Computed values

β-Si3N4(0001) with 6.0 F and 6.0 NH per nm², Ta atom (bonded to 5 Cl, and to F of the surface) of intact adsorbed TaCl5, coverage 0.67 per nm²
functional: r2SCAN on r2SCAN+rVV10 geometries
Ta Bader charge (ground state): 2.54 e

bare Ta(110) surface, surface Ta atom (bonded to H and 10 Ta, and to N of the adsorbate; 0.1 Å above the adsorbate-free surface's top heavy atom) beside reacted SiMe2(NMe2)2 (split into C4H12NSi (on Ta), C2H5N (on Ta) and H (on Ta)), surface concentration Γ = 0.81 nm⁻²
functional: r2SCAN on r2SCAN+rVV10 geometries
remark: other products may be lower
Ta Bader charge (ground state): 0.47 e
Bader charge of Ta with the core hole (hole charge included): -0.24 e